Computed values

With r2SCAN on HSE06 geometries, we obtain for the V_N–Si_B complex in cubic boron nitride (charge +1, spin 1/2, about Cs symmetry, nucleus: B with 4 N at 1.55 to 1.56 Å, 2.47 Å from the atom with the most spin, mean of 2 alike) a boron-11 quadrupole coupling constant (QCC) of -0.16 MHz and an atomic spin population (Voronoi partitioning) of 0.014 electrons.
Calculations on the V_As–B_Ga complex in zinc-blende gallium arsenide (charge 0, spin 1/2, about Cs symmetry, nucleus: B with 3 As at 2.06 to 2.07 Å, part of the defect and with the most spin) with r2SCAN on HSE06 geometries (remark: this charge is never the stable one) yield a boron-11 quadrupole coupling constant (QCC) of 0.15 MHz and an atomic spin population (Voronoi partitioning) of 0.612 electrons.